Calculated properties

Compound  Symmetry  Functional  Remark  Result
Y6C2NSe3  #12  DFT-r2SCAN  -  small-sphere absorption in water over the 400–700 nm range 11 μm²/μm³; small-sphere absorption in water over the 700–1350 nm range 8.1 μm²/μm³
Mg3Ir2Al  #227  DFT-r2SCAN  -  ε_1 at 633 nm 0.38; ε_2 at 633 nm 21
PtSiBi  #12  DFT-r2SCAN  -  average volume of platinum atoms by Bader partitioning 25.1 Å³; average volume of silicon atoms by Bader partitioning 12.8 Å³; average volume of bismuth atoms by Bader partitioning 26.4 Å³
Sr11Ge4N6  #125  DFT-r2SCAN  -  K/G 1.43; longitudinal sound velocity v_L 4.50 km/s; sound velocity v_T (shear mode) 2.71 km/s; mean acoustic wave velocity 2.99 km/s; θ_Debye 311 K; amorphous limit of the lattice thermal conductivity 0.67 W m⁻¹ K⁻¹
HfVCr  Imma  DFT-r2SCAN  -  ε_2 at 3 eV excluding the intraband (Drude) term 18; ε_2 at 5 eV excluding the intraband (Drude) term 7.8
Rb2RhO4  #12  DFT-HSE06  -  max. abs. magnetic moment per Rh atom (within atomic spheres) 0.36 Bohr magnetons; max. abs. magnetic moment per O atom (within atomic spheres) 0.12 Bohr magnetons
C6H3Cl2OTl  #14  r2SCAN+rVV10  -  effective hole mass along a direction 3° from the a axis 3.5 m₀; hole mass 3° off the ab-plane normal 25 m₀; b-axis hole effective mass 34 m₀
Sc4SeS3  #65  DFT-r2SCAN  -  incompressibility 100 GPa
LaPt4Bi  #216  DFT-r2SCAN  -  Bi 6s orbital occupancy per atom 1.8; E_F-referenced center of mass of the occupied Bi 6s partial DOS -11.29 eV; Bi 6p orbital occupancy per atom 2.9; E_F-referenced center of mass of the occupied Bi 6p partial DOS -3.85 eV
Rb2U2S5  #64  r2SCAN+rVV10  -  VBM-referenced center of mass of the occupied S 3p partial DOS -2.63 eV
Ca4Rh  Cmce  r2SCAN+rVV10  -  cell volume per atom 35.1 Å^3/atom
Nb2PdPt6  #12  DFT-r2SCAN  -  R(450 nm) 61 %; R(550 nm) 58 %; R(633 nm) 61 %; R(650 nm) 61 %
HfNbAu  #129  DFT-r2SCAN  -  main component V_zz of the EFG tensor at Hf 0.73 ×10²¹ V/m²; η_Q(Hf) 0.00; Hf quadrupolar coupling magnitude 59.6 MHz; maximum hafnium nuclear quadrupole resonance (NQR) frequency 12.8 MHz; main component V_zz of the EFG tensor at Nb 6.72 ×10²¹ V/m²; η_Q(Nb) 0.00
Cr3PtN  #115  DFT-r2SCAN  -  average volume of chromium atoms by Bader partitioning 9.8 Å³; average volume of platinum atoms by Bader partitioning 23.0 Å³; average volume of nitrogen atoms by Bader partitioning 9.3 Å³
BaCdPF  #129  DFT-r2SCAN  -  CBM effective mass 0.30 m₀
TlEu(CO3)2  C2/c  DFT-r2SCAN  -  magnitude of the spin contribution to the europium magnetic moment in the presence of SOC 6.00 Bohr magnetons; net spin moment μ_S from a spin-orbit calculation 5.98 μB per formula unit
Mg3In4  I4/mmm  DFT-r2SCAN  -  unscreened intraband plasma energy 8.00 eV; lowest unscreened intraband plasma energy over electric-field directions 7.26 eV; lowest plasmon excitation energy 11.28 eV; localized surface plasmon resonance quality factor −ε_1/ε_2 at 633 nm 2.0; α_s (opaque sample) 13 %; fraction of daylight transmitted by a 10-nm-thick film 15 %
TiPd3Cu  #63  DFT-r2SCAN  -  mean ε2 over 800–2500 nm (interband only, no Drude term) 35
Mg5NbIr6  #71  DFT-r2SCAN  -  bare plasma frequency ω_pl 5.25 eV; square root of the mean-square Fermi velocity 6.88 ×10⁵ m/s; electrical resistivity times electron MFP 13.2 ×10⁻¹⁶ Ω m²; ω_p,min 4.58 eV; ω_p,max 5.58 eV; ρ_0λ along the best axis 11.7 ×10⁻¹⁶ Ω m²
MgZrSn  #62  DFT-r2SCAN  -  ε_1 at 633 nm 4.8; ε_2 at 633 nm 18
Cu2TiF8  #12  r2SCAN+U  -  Cu 3d orbital occupancy per atom 9.1; VBM-referenced center of mass of the occupied Cu 3d partial DOS -2.98 eV; Ti 3d orbital occupancy per atom 1.7; VBM-referenced center of mass of the occupied Ti 3d partial DOS -4.46 eV; F 2p orbital occupancy per atom 5.6; VBM-referenced center of mass of the occupied F 2p partial DOS -3.23 eV
MgRuGe2  #63  DFT-r2SCAN  metallic, and in good metals electrons carry most of the heat  K/G 1.67; longitudinal sound velocity v_L 5.48 km/s; sound velocity v_T (shear mode) 3.16 km/s; mean acoustic wave velocity 3.51 km/s; θ_Debye 415 K; amorphous limit of the lattice thermal conductivity 1.0 W m⁻¹ K⁻¹
CaSeO3  P21/m  r2SCAN + SOC  -  hole-band spin splitting 0.00 meV; k-linear spin-splitting coefficient of the valence band 0.00 eV Å; spin-orbit-induced spin splitting in the conduction band 0.00 meV; conduction-band spin-splitting coefficient α 0.00 eV Å
NaTi2(P2O7)2  #1  r2SCAN+U  -  N_v at room temperature 6.4e+20 cm⁻³; energy offset ΔE to the next same-spin valence band 2.57 eV; magnitude of the VBM offset between spin channels 2.61 eV